AlB2-type niobium diboride (P6/mmm, #191), dilute Cd impurity | r2SCAN meta-GGA | ΔH_sol(Cd) 3.25 eV | enthalpy of solution of Cd at saturation 3.25 eV | volume change per Cd solute atom 4.1 Å3
Co7Fe (Fm-3m, #225), dilute Cd impurity | r2SCAN meta-GGA | ΔH_sol(Cd) 1.51 eV | enthalpy of solution of Cd at saturation 1.51 eV | volume change per Cd solute atom 7.6 Å3